DFT results

LiO2Cl, S on the Cl site (S_Cl) in a sheet, 1 in every 8 substituted; DFT (LDA) (remark: doubtful); electron affinity 2.80 eV
orthorhombic Zn2CdO3(110) slab (space group Cmc21, orthorhombic), thickness t = 10.1 Å; DFT (PBEsol); electron affinity 5.06 eV
B2NAs (space group C2), sheet, 2 layers; rev-vdW-DF2; electron affinity 4.02 eV
monoclinic Lu2O3 (space group C2/m), (100) surface, 4.5 Å film; DFT (PBEsol); electron affinity 2.30 eV; vs observed: Lu2O3 (Ia-3): electron affinity 2 eV
orthorhombic HgZn2Te3(010) slab (space group Imm2, orthorhombic), thickness t = 19.7 Å; hybrid DFT (HSE06); electron affinity 3.84 eV
monoclinic Sr2ZnPBi(010) slab (space group P21/m, monoclinic), thickness t = 4.5 Å; hybrid DFT (HSE06); electron affinity 2.72 eV
IrAsTe (space group P21/c), (001) surface, 12.4 Å film; LAK; electron affinity 4.48 eV
BaMo2F8 (space group Immm), (010) surface, 4.2 Å film; DFT (r2SCAN) (remark: not the ground state); electron affinity 3.32 eV
rhombohedral ordered In0.5Ga1.5NSb(11-20) slab (space group R3m, rhombohedral), thickness t = 9.5 Å; DFT (r2SCAN); electron affinity 4.35 eV
orthorhombic strontium tellurate(100) slab (space group Pbcn, orthorhombic), thickness t = 8.4 Å; DFT (r2SCAN); electron affinity 4.70 eV
half-Heusler TiIrAs(110) slab, thickness t = 10.4 Å; r2SCAN+SOC; electron affinity 4.21 eV
tetragonal LaAuO(101) slab (space group P4/nmm, tetragonal), thickness t = 7.0 Å; MS-PBEl; electron affinity 2.79 eV